- aluminum nitride (P6₃mc), ordered alloy with Zn substituting for 1 of 8 Al atoms, wurtzite phase, neutral Al₇ZnN₈ cell with P3m1 symmetry, under uniaxial tensile stress in the [0001] direction: r²SCAN strain energy at 15% tensile strain 225.9 meV per atom, strain energy at 15.6% tensile strain 242.0 meV per atom, strain energy at 15.9% tensile strain 249.9 meV per atom
- Si (Fd-3m), in uniaxial strain normal to (110), lateral lattice held: r²SCAN strain energy at 1.2% tensile strain 1.8 meV per atom, strain energy at 3% tensile strain 10.7 meV per atom, strain energy at 6% tensile strain 40.6 meV per atom, strain energy at 9% tensile strain 86.7 meV per atom, strain energy at 12% tensile strain 145.9 meV per atom, strain energy at 15% tensile strain 215.5 meV per atom
- WSi2 (I4/mmm), C11b structure, in biaxial tension in (100), equal strains in the plane, free along its normal: r²SCAN strain energy at 0.8% biaxial strain 3.0 meV per atom, strain energy at 2% biaxial strain 18.1 meV per atom, strain energy at 4% biaxial strain 68.1 meV per atom, strain energy at 6% biaxial strain 143.8 meV per atom, strain energy at 8% biaxial strain 238.4 meV per atom
- SiC (P63mc), 4H polytype, in shear on (11-22) along [11-2-3], other stresses relaxed: r²SCAN deformation energy (35% strain in shear) 828.4 meV per atom
- hexagonal titanium (P6₃/mmc), stretched along [21̄1̄0], otherwise unconstrained: r²SCAN (remark: in r2SCAN the structure is unstable, or nearly so, even before it's strained) strain energy at 1% tensile strain 0.8 meV per atom, strain energy at 2.5% tensile strain 4.4 meV per atom, strain energy at 5% tensile strain 15.3 meV per atom, strain energy at 6.2% tensile strain 21.8 meV per atom, strain energy at 7.5% tensile strain 28.1 meV per atom
- Ta (Im-3m), in uniaxial strain normal to (100), lateral lattice held: r²SCAN (remark: past the first instability in r2SCAN) strain energy at 57% tensile strain 1830.7 meV per atom, strain energy at 60% tensile strain 1950.2 meV per atom, strain energy at 63% tensile strain 2069.2 meV per atom, strain energy at 66% tensile strain 2187.8 meV per atom, strain energy at 69% tensile strain 2306.1 meV per atom
- hexagonal gallium(III) nitride (P6₃mc), WZ, (101̄0)[0001] shear loading, other σ_ij = 0: r²SCAN deformation energy (21% strain in shear) 149.6 meV per atom, deformation energy (24.5% strain in shear) 201.8 meV per atom, deformation energy (28% strain in shear) 260.2 meV per atom, deformation energy (31.5% strain in shear) 323.6 meV per atom
- cubic titanium mononitride (Fm3̄m), under negative hydrostatic pressure: r²SCAN (remark: run without spin, though a magnetic state lies lower at the highest stress) elastic strain energy per atom at an average linear strain of 0.8% 5.1 meV per atom, elastic strain energy per atom at an average linear strain of 2% 30.0 meV per atom, elastic strain energy per atom at an average linear strain of 4% 111.8 meV per atom
- orthorhombic nickel monosilicide (Pnma), MnP prototype, b < a < c setting, [110] tensile loading, other stresses relaxed to zero: r²SCAN (remark: the structure may change to another form before the highest stress) strain energy at 12.8% tensile strain 118.7 meV per atom, strain energy at 13.1% tensile strain 123.1 meV per atom, strain energy at 13.8% tensile strain 131.6 meV per atom, strain energy at 15% tensile strain 148.8 meV per atom, strain energy at 17.5% tensile strain 182.8 meV per atom
- cubic indium(III) phosphide (F4̄3m), under equibiaxial tensile strain in the (100) plane, relaxed along the normal: r²SCAN strain energy at 23% biaxial strain 485.1 meV per atom, strain energy at 24% biaxial strain 485.4 meV per atom
- TiSi2 (Fddd), C54 structure, axes b < a < c, in compression along [001], other stresses relaxed: r²SCAN stored elastic energy at 12% strain in compression 334.5 meV per atom, stored elastic energy at 14% strain in compression 468.9 meV per atom
- hexagonal zinc(II) oxide (P6₃mc), WZ, (112̄0)[0001] shear loading, other σ_ij = 0: r²SCAN deformation energy (1.4% strain in shear) 0.3 meV per atom, deformation energy (3.5% strain in shear) 1.8 meV per atom, deformation energy (7% strain in shear) 7.0 meV per atom, deformation energy (10.5% strain in shear) 15.6 meV per atom, deformation energy (14% strain in shear) 27.7 meV per atom, deformation energy (17.5% strain in shear) 43.2 meV per atom
- cubic iridium (Fm3̄m), under equibiaxial tensile strain in the (100) plane, relaxed along the normal: r²SCAN strain energy at 0.8% biaxial strain 3.8 meV per atom, strain energy at 2% biaxial strain 23.0 meV per atom, strain energy at 4% biaxial strain 86.1 meV per atom, strain energy at 6% biaxial strain 180.6 meV per atom
- rhombohedral lithium tantalate (R3c), LiNbO₃ structure, under uniaxial compressive stress along [0001]: r²SCAN (remark: past the first instability in r2SCAN) stored elastic energy at 26% strain in compression 576.9 meV per atom, stored elastic energy at 28% strain in compression 665.2 meV per atom, stored elastic energy at 28.5% strain in compression 687.6 meV per atom, stored elastic energy at 29% strain in compression 710.3 meV per atom, stored elastic energy at 29.5% strain in compression 733.0 meV per atom, stored elastic energy at 30% strain in compression 756.2 meV per atom
- cubic carbon (Fd3̄m), fully relaxed (001)[100] shear deformation: r²SCAN deformation energy (21% strain in shear) 424.9 meV per atom, deformation energy (24.5% strain in shear) 563.1 meV per atom, deformation energy (28% strain in shear) 712.7 meV per atom
- hexagonal silicon nitride (P6₃/m), β-Si₃N₄ prototype, sheared along [21̄1̄0] on (011̄0), all other stresses zero: r²SCAN (remark: past the peak, where the crystal may have given way) deformation energy (20.6% strain in shear) 165.7 meV per atom
- hexagonal ruthenium metal (P6₃/mmc), stretched along [21̄1̄0], otherwise unconstrained: r²SCAN strain energy at 13.8% tensile strain 242.3 meV per atom, strain energy at 15% tensile strain 271.1 meV per atom
- cubic aluminum (Fm3̄m), under uniaxial strain perpendicular to (100), in-plane lattice parameters fixed: r²SCAN (remark: past the first instability in r2SCAN) strain energy at 24% tensile strain 232.9 meV per atom, strain energy at 27% tensile strain 276.4 meV per atom, strain energy at 30% tensile strain 320.6 meV per atom, strain energy at 33% tensile strain 364.8 meV per atom, strain energy at 36% tensile strain 408.2 meV per atom
- tetragonal BTO (P4mm), tetragonal perovskite structure, in shear on (001) along [010], other stresses relaxed: r²SCAN (remark: in r2SCAN the structure is unstable, or nearly so, even before it's strained) deformation energy (12.2% strain in shear) 52.9 meV per atom, deformation energy (13.1% strain in shear) 60.2 meV per atom, deformation energy (14% strain in shear) 67.6 meV per atom, deformation energy (15.8% strain in shear) 82.8 meV per atom, deformation energy (17.5% strain in shear) 97.5 meV per atom
- hexagonal tantalum mononitride (P6̄m2), WC structure, sheared on the (0001) plane in the [21̄1̄0] direction, all other stresses zero: r²SCAN (remark: past the first instability in r2SCAN) deformation energy (17.5% strain in shear) 231.6 meV per atom, deformation energy (21% strain in shear) 318.4 meV per atom, deformation energy (24.5% strain in shear) 410.0 meV per atom, deformation energy (28% strain in shear) 502.4 meV per atom, deformation energy (31.5% strain in shear) 589.0 meV per atom
- GaAs (F-43m), ordered alloy with Zn on 1 of 8 Ga sites, neutral Ga7ZnAs8 cell of symmetry F-43m, in tension along [111], other stresses relaxed: r²SCAN strain energy at 1% tensile strain 0.8 meV per atom, strain energy at 2.5% tensile strain 4.9 meV per atom, strain energy at 5% tensile strain 19.5 meV per atom, strain energy at 7.5% tensile strain 43.2 meV per atom, strain energy at 10% tensile strain 75.2 meV per atom, strain energy at 12.5% tensile strain 114.0 meV per atom